Simulation summary

At the DFT-PBEsol level, BaRuO3 in P63mc (+3% biaxial strain in the (10-10) plane, other dimensions held) shows a DOS near EF (about ±0.2 eV) of 0.636 states/eV per atom, a strain energy per atom of 14.46 meV per atom and an average in-plane stress (tensile positive) of 5.543 GPa.